DFT results

Task: estimate the HISS result for copper at an interstitial site next to carbon replacing oxygen in α-quartz SiO2 (spin-polarized, total moment 1 μB at charge state 0 and 0 μB at charge state -1, not the lowest-energy structure but a metastable one at charge state 0).
Answer: mass-weighted displacement ΔQ between the charge states (0/-1) 8.80 amu^½ Å and largest displacement of an atom between the charge states (0/-1) 0.88 Å